| Compound | Space group | Case | Method | Remark | ²⁹Si isotropic hyperfine coupling constant [MHz] | ²⁹Si anisotropic hyperfine parameter b (with A∥ = a + 2b) [MHz] |
|---|---|---|---|---|---|---|
| diamond cubic Si | Fd-3m | Cd on Si's site, charge -1, spin 1/2, about Cs symmetry, nucleus: Si with 4 Si at 2.34 to 2.36 Å, 6.12 Å from the atom with the most spin | DD-PBE0 on HSE06 geometries | sensitive to the k-mesh; the isotropic part lacks core polarization | -7.04 | -2.88 |